DFT results

Compound; Symmetry; System; Functional; Remark; Result
Mo6PtAl; P-4m2; -; mBEEF; -; density of states N(E) averaged over approximately EF ± 0.4 eV 0.744 states/eV per atom
Sc2Zn2Sn; -; (100)-oriented film, approximately 10 Å thick, indexed in the ordered unit cell, with Lu on the outermost Sc sites; DFT (PBEsol); -; "avg. NN distance rNN 2.674 Å; height difference Δz between the highest and lowest atoms 9.022 Å; first-neighbor distance from a substitutional site to the film's host atoms 2.877 Å"
Fe15GaAl4; P4/mmm, #123; Os replacing Fe (Os_{Fe}) (site 3 of 6), 6.67% Os-doped; PBEsol+DMFT; -; "largest persistent d-electron local moment in the paramagnet 1.902 μ_B; highest instantaneous on-site magnetic moment of the d electrons 2.382 μ_B"
KGdPdO3; C2/m; neutral O vacancy (next to 1 Pd), 36-atom cell; DFT (PBEsol); -; "calculated width of the largest electronic gap close to EF 0.449 eV; calculated electronic gap between occupied and empty levels 0.449 eV"
CdAl4As4Se; R3m; -; r2SCAN meta-GGA; -; heat of formation -0.65 eV atom⁻¹
MnBi2S4; I41/amd, #141; Cr replacing Mn (Cr_{Mn}), 1 out of 4; DFT (PBEsol); -; "total spin moment per cell 1 μ_B; largest single-site spin moment (m_max) 3.936 μ_B"
(100) Ta4MoC4 surface; I4/m, #87; 3.5 Å slab; HSE06 hybrid DFT; -; calculated E_gap 0.00 eV
KHSe3; P-1, #2; -; PET-OMat-S (machine-learned potential); doubtful: it relaxed to a cell whose proportions differ from the given one's by over 8%; frequency of the lowest Γ-point optical mode (negative values denote imaginary frequencies) 15.67 cm⁻¹
(110) CaY2Cu surface; P4/mmm, #123; 12.4 Å slab; DFT (PBEsol); -; specific surface energy 0.83 J/m²
BaMg4In8; C2/m, #12; neutral In-site vacancy (V_{In}) (site 1 of 4), 26 atoms per supercell; MS-B86bl; -; density of states N(E) averaged over approximately EF ± 0.4 eV 0.423 states/eV per atom
(11-20) Sc2N surface; P63mc, #186; 8.0 Å slab; HISS; doubtful: it includes the strain energy of another functional's geometry; specific surface energy 1.73 J/m²
Rb2ZnPo2; Ibam, #72; neutral Po-site vacancy (V_{Po}), 30-atom simulation cell, with respect to the elemental phases; r²SCAN+rVV10; -; E_form 2.61 eV